First-principles data

crystal  system  method  remark  result
a-In-Ga-O (cation ratio In:Ga = 2:1)  O atom (bonded to 3 In and 1 Ga; 3.39 Å from the defect) at an O vacancy holding two H (charge +2; as one H on metal and a hydroxyl; the missing O was bonded to 4 In; nearest metals In at 2.1 Å, In at 2.2 Å, In at 2.5 Å, In at 2.6 Å and Ga at 3.6 Å)  DFT (r2SCAN)  such values missed their lab check; a learned potential made the glass  electric quadrupole coupling constant C_Q of the O-17 nucleus -2.16 MHz; asymmetry ηQ of the quadrupole coupling tensor 0.50
amorphous In-Ga-Zn oxide (In:Ga:Zn = 1:3:6)  O atom (bonded to 4 Zn at 1.93 to 2.00 Å), defect-free, quenched sample 6  HSE06 on r2SCAN geometries  such values missed their lab check; a learned potential made the glass  electric quadrupole coupling constant C_Q of the O-17 nucleus -2.74 MHz
amorphous Ga2O3  O atom (bonded to 3 Ga; 3.48 Å from the defect) at interstitial H (charge -1; as a hydroxyl; nearest metals Ga at 2.5 Å, Ga at 2.5 Å, Ga at 2.8 Å, Ga at 2.9 Å and Ga at 3.1 Å)  LAK on r2SCAN geometries  such values missed their lab check; a learned potential made the glass; metals trap two of the electrons  electric quadrupole coupling constant C_Q of the O-17 nucleus 4.43 MHz
amorphous Ga-Zn oxide (Ga:Zn = 1:2)  O atom (of a hydroxyl; neighbours Ga at 1.90 Å (which has 4 O), Ga at 2.24 Å (5 O), Zn at 2.28 Å (4 O); H at 0.979 Å; 0.98 Å from the defect) at interstitial H (charge +1; as a hydroxyl; nearest metals Ga at 2.4 Å, Zn at 2.5 Å, Zn at 2.5 Å, Zn at 2.7 Å and Zn at 2.7 Å)  HSE06 on r2SCAN geometries  such values missed their lab check; a learned potential made the glass; includes a lasting rearrangement of the glass; the sign means little, as η is near 1  electric quadrupole coupling constant C_Q of the O-17 nucleus -5.75 MHz; asymmetry ηQ of the quadrupole coupling tensor 0.95
amorphous Ga-Zn oxide (Ga:Zn = 2:1)  O atom (bonded to 3 Ga; 3.58 Å from the defect) at interstitial H (charge -1; as a hydroxyl; nearest metals Ga at 2.5 Å, Zn at 2.5 Å, Zn at 2.5 Å, Zn at 2.6 Å and Ga at 2.7 Å)  HSE06 on r2SCAN geometries  such values missed their lab check; a learned potential made the glass; metals trap two of the electrons; includes a lasting rearrangement of the glass  electric quadrupole coupling constant C_Q of the O-17 nucleus 6.27 MHz
a-In-Zn-O (cation ratio In:Zn = 1:5)  O atom (neighbours Zn at 1.96 Å (which has 4 O), Zn at 2.01 Å (5 O), Zn at 2.06 Å (5 O), In at 2.11 Å (4 O); 2.49 Å from the defect) at interstitial H (charge -1; as H on metal; nearest metals Zn at 1.7 Å, In at 1.9 Å, Zn at 2.7 Å, Zn at 2.8 Å and Zn at 3.0 Å)  DFT (r2SCAN)  such values missed their lab check; a learned potential made the glass; usually not the lowest form at this charge; includes a lasting rearrangement of the glass  electric quadrupole coupling constant C_Q of the O-17 nucleus 3.62 MHz; asymmetry ηQ of the quadrupole coupling tensor 0.69
a-In-Zn-O (cation ratio In:Zn = 1:2)  O atom (bonded to 1 In and 3 Zn; 2.99 Å from the defect) at an O vacancy with one H 2.6 Å away (charge -1; as H on metal; the missing O was bonded to 2 In and 1 Zn; the metals nearest to the vacant site are Zn at 1.7 Å, In at 1.7 Å, In at 1.9 Å, In at 3.2 Å and Zn at 3.7 Å)  HSE06 on r2SCAN geometries  such values missed their lab check; a learned potential made the glass; metals trap two of the electrons, and in HSE06 such forms are almost never as stable as charge +1  electric quadrupole coupling constant C_Q of the O-17 nucleus -2.44 MHz
a-In-Zn-O (cation ratio In:Zn = 5:1)  O atom (bonded to 4 In; 3.49 Å from the defect) at an O vacancy (charge 0; the missing O was bonded to 1 In and 2 Zn; nearest metals Zn at 1.6 Å, Zn at 1.6 Å, In at 1.8 Å, In at 3.1 Å and In at 3.6 Å)  LAK on r2SCAN geometries  such values missed their lab check; a learned potential made the glass  electric quadrupole coupling constant C_Q of the O-17 nucleus 2.74 MHz
In-Ga-Zn oxide (amorphous, 3:2:1 metal atomic ratio)  O atom (bonded to 2 In, 1 Ga and 1 Zn; 3.75 Å from the defect) at interstitial H (charge -1; as a hydroxyl; nearest metals In at 2.5 Å, In at 2.6 Å, Ga at 2.6 Å, In at 2.6 Å and In at 2.8 Å)  LAK on r2SCAN geometries  such values missed their lab check; a learned potential made the glass; it may ionize in a larger cell; metals trap two of the electrons, and in HSE06 such forms are almost never as stable as charge +1; the sign means little, as η is near 1  electric quadrupole coupling constant C_Q of the O-17 nucleus -2.02 MHz
In-Ga-Zn oxide (amorphous, 2:1:3 metal atomic ratio)  O atom (bonded to 1 Ga and 3 Zn; 3.93 Å from the defect) at interstitial H (charge +1; as a hydroxyl; nearest metals Zn at 2.6 Å, Ga at 2.8 Å, In at 2.8 Å, In at 2.8 Å and Ga at 2.9 Å)  DFT (r2SCAN)  such values missed their lab check; a learned potential made the glass; includes a lasting rearrangement of the glass  electric quadrupole coupling constant C_Q of the O-17 nucleus 2.53 MHz; asymmetry ηQ of the quadrupole coupling tensor 0.19
a-Ga-Zn-O (cation ratio Ga:Zn = 1:5)  O atom (bonded to 4 Zn; 3.08 Å from the defect) at interstitial H (charge -1; as H on metal; nearest metals Zn at 1.7 Å, Zn at 1.8 Å, Zn at 2.9 Å, Zn at 3.0 Å and Ga at 3.1 Å)  LAK on r2SCAN geometries  such values missed their lab check; a learned potential made the glass; usually not the lowest form at this charge  electric quadrupole coupling constant C_Q of the O-17 nucleus 2.37 MHz
In-Ga-Zn oxide (amorphous, 5:1:6 metal atomic ratio)  O atom (bonded to 4 Zn; 3.97 Å from the defect) at an O vacancy with one H 2.7 Å away (charge -1; as H on metal; the missing O was bonded to 2 In and 2 Zn; the metals nearest to the vacant site are In at 1.7 Å, Zn at 1.9 Å, In at 2.0 Å, Zn at 2.7 Å and Ga at 3.6 Å)  DFT (r2SCAN)  such values missed their lab check; a learned potential made the glass; it may ionize in a larger cell; metals trap two of the electrons, and in HSE06 such forms are almost never as stable as charge +1  electric quadrupole coupling constant C_Q of the O-17 nucleus 2.39 MHz; asymmetry ηQ of the quadrupole coupling tensor 0.27
a-InGaZnO4 cooled at a rate of 270 × 10¹² K/s  O atom (bonded to 2 Ga and 1 Zn; 2.99 Å from the defect) at an O vacancy with one H 3.5 Å away (charge -1; as H on metal; the missing O was bonded to 1 In and 3 Zn; the metals nearest to the vacant site are In at 1.6 Å, In at 1.8 Å, Zn at 2.0 Å, Zn at 3.6 Å and In at 3.9 Å)  HSE06 on r2SCAN geometries  such values missed their lab check; a learned potential made the glass; metals trap two of the electrons, and in HSE06 such forms are almost never as stable as charge +1; includes a lasting rearrangement of the glass  electric quadrupole coupling constant C_Q of the O-17 nucleus -3.21 MHz
In-Ga-Zn oxide (amorphous, 1:2:1 metal atomic ratio)  O atom (bonded to 2 Ga and 1 Zn; 2.91 Å from the defect) at interstitial H (charge -1; as H on metal; nearest metals Ga at 1.6 Å, Zn at 2.2 Å, Zn at 2.6 Å, Ga at 3.1 Å and Ga at 3.2 Å)  DFT (r2SCAN)  such values missed their lab check; a learned potential made the glass; usually not the lowest form at this charge; includes a lasting rearrangement of the glass  electric quadrupole coupling constant C_Q of the O-17 nucleus 5.03 MHz; asymmetry ηQ of the quadrupole coupling tensor 0.53
amorphous In-Ga oxide (In:Ga = 3:1)  O atom (bonded to 4 In at 2.10 to 2.44 Å), defect-free, quenched sample 7  DFT (r2SCAN)  such values missed their lab check; a learned potential made the glass  electric quadrupole coupling constant C_Q of the O-17 nucleus 2.86 MHz; asymmetry ηQ of the quadrupole coupling tensor 0.35
In-Ga-Zn oxide (amorphous, 1:4:1 metal atomic ratio)  O atom (bonded to 3 Ga; 1.99 Å from the defect) at interstitial H (charge +1; as a hydroxyl; nearest metals Ga at 2.4 Å, Ga at 2.4 Å, Ga at 2.8 Å, Zn at 3.0 Å and Ga at 3.1 Å)  LAK on r2SCAN geometries  such values missed their lab check; a learned potential made the glass  electric quadrupole coupling constant C_Q of the O-17 nucleus 3.38 MHz
In2O3 (amorphous)  O atom (bonded to 3 In; 1.58 Å from the defect) at interstitial H (charge -1; as a hydroxyl; nearest metals In at 2.4 Å, In at 2.5 Å, In at 2.7 Å, In at 2.9 Å and In at 2.9 Å)  HSE06 on r2SCAN geometries  such values missed their lab check; a learned potential made the glass; it may ionize in a larger cell; metals trap two of the electrons, and in HSE06 such forms are almost never as stable as charge +1; includes a lasting rearrangement of the glass  electric quadrupole coupling constant C_Q of the O-17 nucleus 4.10 MHz
amorphous In-Zn oxide (In:Zn = 1:1)  O atom (bonded to 2 In and 1 Zn; 3.00 Å from the defect) at interstitial H (charge -1; as H on metal; nearest metals In at 1.8 Å, In at 2.7 Å, Zn at 2.9 Å, In at 2.9 Å and Zn at 3.5 Å)  HSE06 on r2SCAN geometries  such values missed their lab check; a learned potential made the glass; the structure isn't a minimum in HSE06; usually not the lowest form at this charge  electric quadrupole coupling constant C_Q of the O-17 nucleus -5.50 MHz
In-Ga-Zn oxide (amorphous, 10:1:1 metal atomic ratio)  O atom (bonded to 2 In, 1 Ga and 1 Zn at 1.91 to 2.32 Å), defect-free quenched configuration #7  HSE06 on r2SCAN geometries  such values missed their lab check; a learned potential made the glass  electric quadrupole coupling constant C_Q of the O-17 nucleus -2.50 MHz
amorphous In-Zn oxide (In:Zn = 1:3)  O atom (bonded to 3 In and 1 Zn; 3.10 Å from the defect) at interstitial H (charge +1; as a hydroxyl; nearest metals Zn at 2.3 Å, Zn at 2.5 Å, In at 2.6 Å, In at 2.9 Å and Zn at 2.9 Å)  DFT (r2SCAN)  such values missed their lab check; a learned potential made the glass; includes a lasting rearrangement of the glass  electric quadrupole coupling constant C_Q of the O-17 nucleus 2.35 MHz; asymmetry ηQ of the quadrupole coupling tensor 0.78
a-Ga-Zn-O (cation ratio Ga:Zn = 1:1)  O atom (bonded to 2 Ga and 1 Zn at 1.84 to 1.96 Å), defect-free quenched configuration #5  DFT (r2SCAN)  such values missed their lab check; a learned potential made the glass  electric quadrupole coupling constant C_Q of the O-17 nucleus 4.33 MHz; asymmetry ηQ of the quadrupole coupling tensor 0.66
In-Ga-Zn oxide (amorphous, 3:1:2 metal atomic ratio)  O atom (bonded to 3 In and 1 Ga; 3.90 Å from the defect) at interstitial H (charge -1; as a hydroxyl; nearest metals Ga at 2.6 Å, In at 2.7 Å, In at 2.7 Å, Zn at 2.8 Å and Zn at 2.8 Å)  HSE06 on r2SCAN geometries  such values missed their lab check; a learned potential made the glass; metals trap two of the electrons, and in HSE06 such forms are almost never as stable as charge +1; includes a lasting rearrangement of the glass; the sign means little, as η is near 1  electric quadrupole coupling constant C_Q of the O-17 nucleus 1.01 MHz
amorphous Ga-Zn oxide (Ga:Zn = 5:1)  O atom (bonded to 3 Ga and 1 Zn; to 2 Ga and 1 Zn without the defect; 2.71 Å from the defect) at an O vacancy (charge 0; the missing O was bonded to 3 Ga; nearest metals Ga at 1.6 Å, Ga at 1.6 Å, Ga at 2.9 Å, Zn at 3.7 Å and Ga at 3.7 Å)  LAK on r2SCAN geometries  such values missed their lab check; a learned potential made the glass  electric quadrupole coupling constant C_Q of the O-17 nucleus -2.70 MHz
amorphous In-Ga-Zn oxide (In:Ga:Zn = 4:1:1)  O atom (bonded to 2 In, 1 Ga and 1 Zn; 3.25 Å from the defect) at interstitial H (charge +1; as a hydroxyl; nearest metals In at 2.7 Å, Zn at 2.7 Å, Zn at 2.8 Å, In at 2.8 Å and In at 2.9 Å)  DFT (r2SCAN)  such values missed their lab check; a learned potential made the glass  electric quadrupole coupling constant C_Q of the O-17 nucleus 2.88 MHz; asymmetry ηQ of the quadrupole coupling tensor 0.34